Task: estimate the WC result for C1 Hf1 N1 Ti1(110) surface (space group No. 123) (film 6.7 angstroms in thickness) (remark: doubtful: it includes the strain energy of another functional's geometry).
Answer: surface energy 1.76 J/m2

Q: What does DFT (LDA) give for Ga1 In3 Te4(100) surface (space group No. 121) (film 12.3 angstroms in thickness)?
A: The surface energy is 0.28 J/m2.

Task: estimate the optB88-vdW result for Ge1 Si1 W1(100) surface (space group No. 107) (film 4.9 angstroms in thickness) (remark: doubtful: it includes the strain energy of another functional's geometry).
Answer: surface energy 2.08 J/m2

Q: What does DFT-PBEsol give for Ca1 H6 Os1 Sr1(110) surface (space group No. 216) (film 10.4 angstroms in thickness)?
A: The surface energy is 0.76 J/m2.

Task: estimate the PET-MAD-S 1.6 (machine-learned potential) result for the (100) surface of NbNi3 (space group Pmmn) (6.3 Å film).
Answer: surface energy 2.45 J/m2

Task: estimate the SevenNet-l3i5 (machine-learned potential) result for Al1 Mg1 O4 Sc1(11-20) surface (space group No. 160) (film 6.5 angstroms in thickness).
Answer: surface energy 1.16 J/m2

Task: estimate the DFT-PBEsol result for the (010) surface of MgCu2O3 (space group Pmmn) (9.5 Å film) (remark: doubtful: it includes the strain energy of another functional's geometry).
Answer: surface energy 1.68 J/m2

Q: What does DFT-PBE give for the (001) surface of HfZrN2 (space group I41/amd) (9.1 Å film)?
A: The surface energy is 1.48 J/m2.